Simulation summary

According to DFT (r2SCAN), Ag at the Σ11 (113) symmetric tilt grain boundary about [11̄0] in bcc Mo (one solute atom per 0.99 nm²) (remark: this method missed its lab check) has a ΔE_seg for the most stable segregation site, bulk Mo substitutional reference (negative = attractive) of -1.43 eV.
At the ωB97M-V/SMD//B3LYP-D4 level, aqueous Al-N scission with HBr as the etching species (Al(OH)₂(H₂O)-NH₂ cluster for AlN) (3 further explicit waters, etchant at 1 mol/L, its parts already together, an alternative to the lowest path found, direct path with no adduct) (remark: this method missed its lab check; the metal has fewer neighbors than in many solids, so may react far more easily than its film; the metal may hold too few waters; ωB97M-V's barriers on metals are below measured ones) shows an activation free energy at 25 °C (largest rise from the reactants or any earlier minimum) of 56.8 kJ mol⁻¹.
According to RPBE, an O vacancy near the o-HfO₂(100)/a-SiO₂ interface (5.0 Å into the amorphous SiO2 from interface 1, total charge 0, reaction: Si-Si + H2O → Si-OH + H-Si) (remark: one path at one site in one model; may include a change elsewhere in the stack; not checked against measurements) has an ETS relative to neutral site + H₂O(g) of 1.37 eV.
At the r2SCAN+rVV10//rev-vdW-DF2 level, the ALD surface step RhCl₃* + Si* → RhCl₂* + SiCl* on Rh(111) with 9.9 nm⁻² of preadsorbed Si (1.01 nm² cell) (remark: the same calculation in rev-vdW-DF2 missed its lab check on clean surfaces' barriers; the slab's lower magnetic state isn't used; the clean surface's value is doubtful) shows a ΔETS relative to the clean surface (gas-phase reference for both) of -0.62 eV.